Calculated properties

Task: estimate the TASK on r2SCAN geometries result for a 3C-SiC crystal (F-43m) with 1.5×10²¹ phosphorus atoms per cubic centimeter incorporated on 3.12% of its carbon sites (neutral dopants in a periodic supercell, undoped r2SCAN lattice parameters, without SOC) (remark: not checked against measurements).
Answer: electron Fermi energy referenced to the conduction band edge 0.648 eV

Task: estimate the LAK on r2SCAN geometries result for C2/m β-Ga₂O₃ with 1.11% F substitution on the O sublattice (6.3×10²⁰ dopants/cm³) (ordered neutral dopants, 3 Ga neighbors (1 tetrahedral), undoped-host lattice (r2SCAN), site sym. m, w/o SOC) (remark: not checked against measurements; another form is close in energy, and other methods may prefer it).
Answer: E_F − E_C (rigid-band approximation, undoped host at the same electron concentration) 0.820 eV and DOS(E_F) of the pristine host under equivalent rigid-band electron doping 1.4e+21 per eV per cm³